amorphous oxide with a metal composition of In:Ga:Zn = 3:2:1, O atom (bonded to 3 In at 2.01 to 2.16 Å), defect-free, quenched sample 8 by r²SCAN with semicore states (remark: such values missed their lab check; a learned potential made the glass) -> NQCC C_Q for ¹⁷O 4.35 MHz
amorphous oxide with a metal composition of In:Ga:Zn = 5:1:3, O atom (bonded to 2 In and 2 Zn; 3.36 Å from the defect) at an O vacancy with one H 3.7 Å away (charge +1; as H on metal; the missing O was bonded to 3 In and 1 Zn; the metals nearest to the vacant site are Zn at 1.6 Å, In at 2.1 Å, In at 2.6 Å, Zn at 3.0 Å and In at 3.0 Å) by HSE06 on r²SCAN geometries (remark: such values missed their lab check; a learned potential made the glass) -> NQCC C_Q for ¹⁷O 1.44 MHz
low-density a-InGaZnO4 (ρ = 5.24 g/cm³), O atom (bonded to 2 In and 2 Zn; 3.36 Å from the defect) at an O vacancy with one H 2.5 Å away (charge -1; as H on metal; the missing O was bonded to 2 In and 2 Zn; the metals nearest to the vacant site are In at 1.7 Å, Zn at 1.8 Å, In at 2.1 Å, Zn at 2.3 Å and Ga at 3.4 Å) by HSE06 on r²SCAN geometries (remark: such values missed their lab check; a learned potential made the glass; it may ionize in a larger cell; metals trap two of the electrons, and in HSE06 such forms are almost never as stable as charge +1) -> NQCC C_Q for ¹⁷O 2.17 MHz
amorphous oxide with a metal composition of In:Ga:Zn = 3:1:1, O atom (bonded to 2 In, 1 Ga and 1 Zn; 2.74 Å from the defect) at an O vacancy holding two H (charge 0; as two H on metals; the missing O was bonded to 3 In and 1 Zn; nearest metals In at 2.1 Å, In at 2.1 Å, Zn at 2.3 Å, In at 2.5 Å and Zn at 2.9 Å) by DFT-r2SCAN (remark: such values missed their lab check; a learned potential made the glass) -> NQCC C_Q for ¹⁷O -2.27 MHz, electric field gradient asymmetry parameter 0.85
amorphous ternary oxide containing gallium and zinc in a mole ratio of 2 to 1, O atom (bonded to 3 Ga at 1.85 to 1.93 Å), defect-free, quenched sample 4 by r²SCAN with semicore states (remark: such values missed their lab check; a learned potential made the glass) -> NQCC C_Q for ¹⁷O 5.10 MHz
amorphous oxide with a metal composition of In:Ga:Zn = 1:3:2, O atom (bonded to 1 In and 2 Ga; 3.80 Å from the defect) at interstitial H (charge +1; as a hydroxyl; nearest metals Zn at 2.3 Å, Ga at 2.3 Å, Zn at 2.8 Å, Ga at 2.9 Å and Ga at 3.0 Å) by LAK on r²SCAN geometries (remark: such values missed their lab check; a learned potential made the glass; includes a lasting rearrangement of the glass) -> NQCC C_Q for ¹⁷O 4.85 MHz
amorphous oxide with a metal composition of In:Ga:Zn = 2:1:2, O atom (bonded to 2 Ga and 1 Zn; 3.50 Å from the defect) at interstitial H (charge -1; as a hydroxyl; nearest metals Ga at 2.3 Å, Ga at 2.5 Å, Ga at 2.6 Å, Zn at 2.6 Å and In at 2.6 Å) by LAK on r²SCAN geometries (remark: such values missed their lab check; a learned potential made the glass; metals trap two of the electrons, and in HSE06 such forms are almost never as stable as charge +1; includes a lasting rearrangement of the glass) -> NQCC C_Q for ¹⁷O 4.00 MHz
amorphous ternary oxide containing indium and zinc in a mole ratio of 2 to 1, O atom (bonded to 2 In and 2 Zn; 3.09 Å from the defect) at interstitial H (charge -1; as a hydroxyl; nearest metals In at 2.4 Å, In at 2.5 Å, Zn at 2.6 Å, In at 2.7 Å and In at 2.8 Å) by LAK on r²SCAN geometries (remark: such values missed their lab check; a learned potential made the glass; it may ionize in a larger cell; metals trap two of the electrons, and in HSE06 such forms are almost never as stable as charge +1; includes a lasting rearrangement of the glass) -> NQCC C_Q for ¹⁷O -3.25 MHz
amorphous In-Ga oxide (In:Ga = 1:2), O atom (bonded to 3 In and 1 Ga at 1.93 to 2.33 Å), defect-free, quenched sample 7 by LAK on r²SCAN geometries (remark: such values missed their lab check; a learned potential made the glass) -> NQCC C_Q for ¹⁷O 2.13 MHz
amorphous In-Zn oxide (In:Zn = 5:1), O atom (bonded to 3 In and 1 Zn; 2.78 Å from the defect) at an O vacancy holding one H (charge +1; as H on metal; the missing O was bonded to 3 In; nearest metals In at 2.0 Å, In at 2.3 Å, In at 2.3 Å, Zn at 3.0 Å and In at 3.4 Å) by DFT-r2SCAN (remark: such values missed their lab check; a learned potential made the glass) -> NQCC C_Q for ¹⁷O 3.12 MHz, electric field gradient asymmetry parameter 0.41
amorphous ternary oxide containing indium and gallium in a mole ratio of 3 to 1, O atom (neighbours In at 2.05 Å (which has 4 O), In at 2.12 Å (6 O), In at 2.15 Å (6 O); 2.65 Å from the defect) at interstitial H (charge -1; as H on metal; nearest metals In at 2.0 Å, In at 2.1 Å, In at 2.1 Å, In at 2.4 Å and In at 4.0 Å) by HSE06 on r²SCAN geometries (remark: such values missed their lab check; a learned potential made the glass; usually not the lowest form at this charge) -> NQCC C_Q for ¹⁷O -1.61 MHz, electric field gradient asymmetry parameter 0.59
amorphous ternary oxide containing gallium and zinc in a mole ratio of 5 to 1, O atom (bonded to 2 Ga and 2 Zn; 2.78 Å from the defect) at an O vacancy with one H 2.9 Å away (charge -1; as H on metal; the missing O was bonded to 3 Ga; the metals nearest to the vacant site are Ga at 1.6 Å, Ga at 1.6 Å, Ga at 2.1 Å, Ga at 3.4 Å and Ga at 3.4 Å) by DFT-r2SCAN (remark: such values missed their lab check; a learned potential made the glass; metals trap two of the electrons) -> NQCC C_Q for ¹⁷O -1.71 MHz, electric field gradient asymmetry parameter 0.72
amorphous ternary oxide containing gallium and zinc in a mole ratio of 1 to 2, O atom (bonded to 1 Ga and 2 Zn; 3.70 Å from the defect) at interstitial H (charge -1; as H on metal; nearest metals Zn at 1.6 Å, Ga at 2.9 Å, Zn at 3.0 Å, Zn at 3.2 Å and Ga at 3.4 Å) by HSE06 on r²SCAN geometries (remark: such values missed their lab check; a learned potential made the glass; usually not the lowest form at this charge) -> NQCC C_Q for ¹⁷O 5.69 MHz
amorphous ternary oxide containing indium and gallium in a mole ratio of 2 to 1, O atom (bonded to 3 In and 1 Ga; 3.47 Å from the defect) at an O vacancy (charge +2; the missing O was bonded to 2 In and 1 Ga; nearest metals Ga at 2.0 Å, In at 2.3 Å, In at 2.6 Å, Ga at 2.9 Å and Ga at 3.7 Å) by DFT-r2SCAN (remark: such values missed their lab check; a learned potential made the glass) -> NQCC C_Q for ¹⁷O -2.36 MHz, electric field gradient asymmetry parameter 0.43
amorphous In-Ga oxide (In:Ga = 1:1), O atom (bonded to 2 In and 2 Ga; 3.00 Å from the defect) at interstitial H (charge -1; as a hydroxyl; nearest metals In at 2.4 Å, Ga at 2.6 Å, In at 2.8 Å, Ga at 3.1 Å and Ga at 3.3 Å) by LAK on r²SCAN geometries (remark: such values missed their lab check; a learned potential made the glass; metals trap two of the electrons, and in HSE06 such forms are almost never as stable as charge +1) -> NQCC C_Q for ¹⁷O -2.47 MHz
amorphous oxide with a metal composition of In:Ga:Zn = 2:3:1, O atom (bonded to 3 Ga at 1.85 to 2.00 Å), defect-free, quenched sample 4 by LAK on r²SCAN geometries (remark: such values missed their lab check; a learned potential made the glass) -> NQCC C_Q for ¹⁷O 5.53 MHz
amorphous In-Zn oxide (In:Zn = 1:2), O atom (bonded to 1 In and 3 Zn; to 1 In and 2 Zn without the defect; 3.73 Å from the defect) at an O vacancy with two H 4.3 Å away (charge 0; as two H on metals; the missing O was bonded to 4 In; the metals nearest to the vacant site are In at 2.2 Å, In at 2.7 Å, In at 2.7 Å, In at 2.9 Å and Zn at 3.0 Å) by LAK on r²SCAN geometries (remark: such values missed their lab check; a learned potential made the glass; includes a lasting rearrangement of the glass) -> NQCC C_Q for ¹⁷O 1.23 MHz
amorphous ternary oxide containing indium and zinc in a mole ratio of 1 to 5, O atom (bonded to 2 In and 2 Zn at 1.90 to 2.18 Å), defect-free, quenched sample 5 by LAK on r²SCAN geometries (remark: such values missed their lab check; a learned potential made the glass) -> NQCC C_Q for ¹⁷O -2.46 MHz
amorphous ternary oxide containing gallium and zinc in a mole ratio of 1 to 1, O atom (bonded to 2 Ga and 2 Zn; 3.37 Å from the defect) at an O vacancy (charge +2; the missing O was bonded to 1 Ga and 3 Zn; nearest metals Ga at 2.2 Å, Zn at 2.7 Å, Zn at 2.8 Å, Zn at 2.8 Å and Zn at 3.1 Å) by HSE06 on r²SCAN geometries (remark: such values missed their lab check; a learned potential made the glass; includes a lasting rearrangement of the glass) -> NQCC C_Q for ¹⁷O -1.89 MHz
amorphous ternary oxide containing indium and zinc in a mole ratio of 1 to 1, O atom (bonded to 4 In; 3.98 Å from the defect) at an O vacancy holding two H (charge +2; as one H on metal and a hydroxyl; the missing O was bonded to 2 In and 2 Zn; nearest metals Zn at 1.9 Å, In at 2.1 Å, Zn at 2.6 Å, In at 3.0 Å and In at 3.6 Å) by HSE06 on r²SCAN geometries (remark: such values missed their lab check; a learned potential made the glass; the sign means little, as η is near 1) -> NQCC C_Q for ¹⁷O -1.52 MHz
Ga2O3 in the amorphous state, O atom (bonded to 3 Ga; 3.33 Å from the defect) at an O vacancy holding one H (charge +1; as H on metal; the missing O was bonded to 3 Ga; nearest metals Ga at 1.9 Å, Ga at 2.0 Å, Ga at 2.4 Å, Ga at 2.8 Å and Ga at 3.6 Å) by DFT-r2SCAN (remark: such values missed their lab check; a learned potential made the glass) -> NQCC C_Q for ¹⁷O 6.24 MHz, electric field gradient asymmetry parameter 0.64
amorphous ternary oxide containing gallium and zinc in a mole ratio of 1 to 5, O atom (bonded to 1 Ga and 3 Zn at 1.88 to 2.01 Å), defect-free, quenched sample 7 by LAK on r²SCAN geometries (remark: such values missed their lab check; a learned potential made the glass) -> NQCC C_Q for ¹⁷O 1.39 MHz
amorphous oxide with a metal composition of In:Ga:Zn = 4:1:1, O atom (bonded to 2 In, 1 Ga and 1 Zn at 1.91 to 2.21 Å), defect-free, quenched sample 5 by r²SCAN with semicore states (remark: such values missed their lab check; a learned potential made the glass) -> NQCC C_Q for ¹⁷O -0.84 MHz
amorphous In-Ga oxide (In:Ga = 1:5), O atom (bonded to 1 In and 2 Ga; 2.82 Å from the defect) at interstitial H (charge -1; as H on metal; nearest metals Ga at 1.6 Å, Ga at 2.3 Å, Ga at 2.4 Å, Ga at 2.9 Å and In at 3.2 Å) by DFT-r2SCAN (remark: such values missed their lab check; a learned potential made the glass; usually not the lowest form at this charge) -> NQCC C_Q for ¹⁷O 6.01 MHz, electric field gradient asymmetry parameter 0.46